First-principles data

- InAlGa2As2Sb2 (Pm): r2SCAN meta-GGA mass density 5.145 g/cm³, ⟨dNN⟩ 2.536 Å, lattice parameter a 6.970 Å, lattice constant b 4.249 Å, unit-cell parameter c 7.352 Å, interaxial angle β in the conventional cell 90.03 deg
- BaCa2FeO5 (Immm): r2SCAN meta-GGA mass density 4.862 g/cm³, ⟨dNN⟩ 2.132 Å, lattice parameter a 3.757 Å, lattice constant b 5.798 Å, unit-cell parameter c 11.08 Å, mean bond length at the Ca site for 7-fold coordination 2.415 Å
- monoclinic BiMg₂Ba₄AsSb₂ (Pm): r2SCAN meta-GGA mass density 5.027 g/cm³, ⟨dNN⟩ 3.058 Å, lattice parameter a 8.846 Å, lattice constant b 4.897 Å, unit-cell parameter c 8.956 Å, interaxial angle β in the conventional cell 106.6 deg
- double perovskite Sr2AlTaO6 (Fm-3m), -1.2% uniaxial strain along [001]: HSE06 hybrid DFT mass density 6.797 g/cm³, ⟨dNN⟩ 2.078 Å, shortest center-to-vertex distance in the Al coordination polyhedron 1.881 Å, maximum distance from Al to its first-shell neighbors 1.925 Å, avg. transverse strain εT 0.339 %
- CsRb3Co2O4 (Amm2): r2SCAN meta-GGA mass density 3.944 g/cm³, ⟨dNN⟩ 2.198 Å, lattice parameter a 5.961 Å, lattice constant b 5.973 Å, unit-cell parameter c 13.51 Å, average nearest-neighbor distance at the 2-coordinate Co site 1.712 Å
- rhombohedral AlNiH₆ (R3̄): DFT (PBEsol) mass density 2.661 g/cm³, ⟨dNN⟩ 1.565 Å, lattice parameter a 4.202 Å, unit-cell parameter c 11.23 Å, average nearest-neighbor distance at the 6-coordinate Ni site 1.534 Å
- tetragonal CuBaSiGe₂ (I4mm): r2SCAN meta-GGA mass density 6.086 g/cm³, ⟨dNN⟩ 2.687 Å, lattice parameter a 4.487 Å, unit-cell parameter c 10.14 Å, average nearest-neighbor distance at the 5-coordinate Cu site 2.530 Å
- BaHN (Pnma): r2SCAN meta-GGA mass density 4.746 g/cm³, ⟨dNN⟩ 1.543 Å, lattice parameter a 8.072 Å, lattice constant b 4.129 Å, unit-cell parameter c 6.397 Å, average nearest-neighbor distance at the 8-coordinate Ba site 2.911 Å
- tetragonal PtBaNa₂O₄ (I4̄m2): r2SCAN meta-GGA mass density 6.020 g/cm³, ⟨dNN⟩ 2.168 Å, lattice parameter a 5.925 Å, unit-cell parameter c 6.953 Å, mean first-shell distance at the Na site 2.573 Å
- rhombohedral WCdCa₂O₆ (R3): r2SCAN meta-GGA mass density 5.979 g/cm³, ⟨dNN⟩ 2.029 Å, lattice parameter a 5.637 Å, unit-cell parameter c 14.30 Å, average nearest-neighbor distance at the 6-coordinate W site 1.929 Å
- tetragonal SnWTiHf (P4mm): r2SCAN meta-GGA mass density 11.85 g/cm³, ⟨dNN⟩ 2.843 Å, lattice parameter a 3.434 Å, unit-cell parameter c 6.287 Å, average nearest-neighbor distance at the 14-coordinate W site 3.049 Å
- Nb2PtAu (I4/mmm): r2SCAN meta-GGA mass density 14.35 g/cm³, ⟨dNN⟩ 2.828 Å, lattice parameter a 3.999 Å, unit-cell parameter c 8.364 Å, average nearest-neighbor distance at the 12-coordinate Au site 2.871 Å
- orthorhombic InAg (Cmcm): r2SCAN meta-GGA mass density 8.815 g/cm³, ⟨dNN⟩ 2.848 Å, lattice parameter a 3.439 Å, lattice constant b 10.76 Å, unit-cell parameter c 4.536 Å, average nearest-neighbor distance at the 7-coordinate In site 2.972 Å
- SnReS4 (R3m): r2SCAN+D3(BJ) mass density 5.943 g/cm³, ⟨dNN⟩ 2.487 Å, lattice parameter a 3.416 Å, unit-cell parameter c 35.92 Å, average nearest-neighbor distance at the 6-coordinate Re site 2.419 Å
- monoclinic Y₂K₂Se₃S (Cm): r2SCAN meta-GGA mass density 3.800 g/cm³, ⟨dNN⟩ 2.947 Å, lattice parameter a 17.12 Å, lattice constant b 4.126 Å, unit-cell parameter c 7.145 Å, interaxial angle β in the conventional cell 114.6 deg
- monoclinic GaIn₃P₂Sb₂ (Cm): r2SCAN meta-GGA mass density 5.199 g/cm³, ⟨dNN⟩ 2.539 Å, lattice parameter a 14.36 Å, lattice constant b 4.326 Å, unit-cell parameter c 7.515 Å, interaxial angle β in the conventional cell 99.95 deg
- BaMgCd (P-6m2): r2SCAN meta-GGA mass density 4.410 g/cm³, ⟨dNN⟩ 3.291 Å, lattice parameter a 5.325 Å, unit-cell parameter c 4.201 Å, average nearest-neighbor distance at the 3-coordinate Cd site 3.074 Å
- monoclinic Sc₃K₃Se₂STe₃ (Cm): r2SCAN meta-GGA mass density 3.987 g/cm³, ⟨dNN⟩ 2.889 Å, lattice parameter a 7.120 Å, lattice constant b 12.33 Å, unit-cell parameter c 8.180 Å, interaxial angle β in the conventional cell 106.9 deg
- cubic InScCaMg (F4̄3m): r2SCAN meta-GGA mass density 3.679 g/cm³, ⟨dNN⟩ 3.203 Å, lattice parameter a 7.397 Å, average nearest-neighbor distance at the 8-coordinate Ca site 3.203 Å
- chalcopyrite BeSnAs2 (I-42d): r2SCAN meta-GGA mass density 5.172 g/cm³, ⟨dNN⟩ 2.364 Å, lattice parameter a 5.615 Å, unit-cell parameter c 11.30 Å, average nearest-neighbor distance at the 2-coordinate As site 2.280 Å
- monoclinic Cd₂Cs₄SeS₃ (Cm): HSE06 hybrid DFT mass density 4.243 g/cm³, ⟨dNN⟩ 2.986 Å, lattice parameter a 15.84 Å, lattice constant b 6.848 Å, unit-cell parameter c 7.553 Å, interaxial angle β in the conventional cell 117.1 deg
- trigonal YLu₅O₉ (P3m1): r2SCAN meta-GGA mass density 9.567 g/cm³, ⟨dNN⟩ 2.225 Å, lattice parameter a 3.581 Å, unit-cell parameter c 17.31 Å, mean first-shell distance at the Lu site 2.289 Å
- rhombohedral Sb₃GaPAs₃ (R3m): DFT (PBEsol) mass density 4.733 g/cm³, ⟨dNN⟩ 2.582 Å, lattice parameter a 3.843 Å, average nearest-neighbor distance at the 4-coordinate Sb site 2.943 Å
- MnNi2Ga (Fm-3m): r2SCAN meta-GGA mass density 8.378 g/cm³, ⟨dNN⟩ 2.498 Å, lattice parameter a 5.768 Å, average nearest-neighbor distance at the 8-coordinate Mn site 2.498 Å; vs experiment: density 8.13 g/cm³ (L21, powder, X-ray density from cell 5.825 A, X-ray diffraction), a = 5.82 Å (L2_1 austenite)
- monoclinic RuTi₂Si₂ (C2/m): r2SCAN meta-GGA mass density 5.730 g/cm³, ⟨dNN⟩ 2.454 Å, mean bond length at the Ru site for 4-fold coordination 2.344 Å
- monoclinic CdBaLi₂Sb₂ (C2/m): r2SCAN meta-GGA mass density 5.356 g/cm³, ⟨dNN⟩ 2.968 Å, lattice parameter a 8.203 Å, lattice constant b 4.753 Å, unit-cell parameter c 8.066 Å, interaxial angle β in the conventional cell 90.23 deg
- monoclinic HgPb₂CdSTe₃ (Pm): HSE06 hybrid DFT mass density 6.329 g/cm³, ⟨dNN⟩ 2.764 Å, lattice parameter a 6.943 Å, lattice constant b 4.586 Å, unit-cell parameter c 9.412 Å, interaxial angle β in the conventional cell 90.77 deg
- rhombohedral Cu₃Rh₂ (R3̄m): r2SCAN meta-GGA mass density 9.823 g/cm³, ⟨dNN⟩ 2.444 Å, lattice parameter a 4.720 Å, unit-cell parameter c 10.42 Å, average nearest-neighbor distance at the 13-coordinate Rh site 2.696 Å
- Mg3HgTe4 (P-43m), +1.5% uniaxial strain along [001]: HSE06 hybrid DFT mass density 4.753 g/cm³, ⟨dNN⟩ 2.806 Å, shortest center-to-vertex distance in the Te coordination polyhedron 2.799 Å, maximum distance from Te to its first-shell neighbors 2.850 Å, avg. transverse strain εT -0.587 %
- triclinic Pb₅SnO₈ (P1̄): r2SCAN+rVV10 mass density 8.604 g/cm³, ⟨dNN⟩ 2.127 Å, lattice parameter a 5.165 Å, lattice constant b 5.800 Å, unit-cell parameter c 8.340 Å, mean bond length at the Sn site for 3-fold coordination 2.059 Å
- tetragonal MoZr₇ (P4/mmm): DFT (PBEsol) mass density 7.311 g/cm³, ⟨dNN⟩ 2.961 Å, lattice parameter a 4.859 Å, unit-cell parameter c 7.067 Å, mean first-shell distance at the Zr site 3.154 Å
- monoclinic Sn₆SeTe₅ (C2/m): DFT (PBEsol) mass density 6.534 g/cm³, ⟨dNN⟩ 3.063 Å, lattice parameter a 7.629 Å, lattice constant b 13.21 Å, unit-cell parameter c 7.641 Å, interaxial angle β in the conventional cell 109.4 deg